zinc blende BN, point defect P_{i}
functional: hybrid DFT (HSE06)
remark: the guest may have taken a host atom's site
minimum P–N interatomic distance in charge state +3: 1.68 Å
minimum P–N interatomic distance in charge state +1: 1.68 Å
minimum P–N interatomic distance in charge state 0: 1.69 Å

alpha-Si3N4, point defect P_{N}, 6c Wyckoff site, 3 Si neighbors, mean distance 1.73 Å
functional: DD-RSH-CAM
minimum P–N interatomic distance in charge state +4: 1.85 Å
off-centre displacement of the P atom at charge +4: 1.93 Å
minimum P–N interatomic distance in charge state +3: 1.81 Å
off-centre displacement of the P atom at charge +3: 1.08 Å
minimum P–N interatomic distance in charge state +2: 1.92 Å
off-centre displacement of the P atom at charge +2: 1.00 Å

monoclinic Al7BN8 [Cm, No. 8], point defect P_{B}, atomically ordered alloy
functional: hybrid DFT (HSE06)
remark: this charge state isn't settled
minimum P–N interatomic distance in charge state +2: 1.69 Å
off-centre displacement of the P atom at charge +2: 0.04 Å
minimum P–N interatomic distance in charge state 0: 1.75 Å
off-centre displacement of the P atom at charge 0: 0.05 Å
minimum P–N interatomic distance in charge state -2: 1.81 Å
off-centre displacement of the P atom at charge -2: 0.50 Å

YAl3N4 [Cm], P on Y's site, an ordered alloy
functional: DFT (r2SCAN)
minimum P–N interatomic distance in charge state +2: 1.66 Å
off-centre displacement of the P atom at charge +2: 0.04 Å
minimum P–N interatomic distance in charge state 0: 1.67 Å
off-centre displacement of the P atom at charge 0: 1.02 Å

monoclinic InAl7N8 [Cm, No. 8], point defect P_{N}, atomically ordered alloy, substitution at the 2a Wyckoff site, 4 neighbouring Al atoms, average site–Al distance 1.94 Å
functional: DD-RSH-CAM
remark: this charge state isn't settled
minimum P–N interatomic distance in charge state +6: 1.68 Å
off-centre displacement of the P atom at charge +6: 1.59 Å
minimum P–N interatomic distance in charge state +2: 1.84 Å
off-centre displacement of the P atom at charge +2: 0.37 Å
minimum P–Al interatomic distance in charge state +1: 2.27 Å
off-centre displacement of the P atom at charge +1: 0.04 Å